Calculated properties

r²SCAN+rVV10 predicts that SF6 on Si0.5Ge0.5(100) where every dimer has OH on its Si atom and H on its Ge atom, these alternating sides along the row (molecular adsorption, coverage 0.82 nm⁻²) (remark: one random arrangement of the alloy; at best metastable, as a reacted form is lower in r2SCAN+rVV10) has a closest H···F hydrogen-bonding contact, surface O-H as donor of 2.17 Å and a largest S-F bond length change, adsorbed minus free molecule of 0.018 Å.
r²SCAN+rVV10 predicts that SiMe3(NMe2) adsorbed on GaAs(110), with one OH on each top Ga and one H on each top As (coverage 0.74 per nm², intact) (remark: the surface is metastable, as it has a lower form; at best metastable, as a reacted form is lower in r2SCAN+rVV10) has a closest H···N hydrogen-bonding contact, surface O-H as donor of 1.83 Å, a largest Si-N bond length change, adsorbed minus free molecule of 0.017 Å, a largest C-N bond length change, adsorbed minus free molecule of 0.013 Å and a largest Si-C bond length change, adsorbed minus free molecule of -0.012 Å.
r²SCAN+rVV10 predicts that Zr(NEtMe)4 adsorbed on β-Si3N4(0001) with 6.0 OH and 6.0 NH per nm² (molecular adsorption, coverage 0.67 nm⁻²) (remark: the surface is metastable, as it has a lower form; at best metastable, as a reacted form is lower in r2SCAN+rVV10) has a closest H···N hydrogen-bonding contact, surface O-H as donor of 1.72 Å, a largest Zr-N bond length change, adsorbed minus free molecule of 0.084 Å and a largest C-N bond length change, adsorbed minus free molecule of 0.020 Å.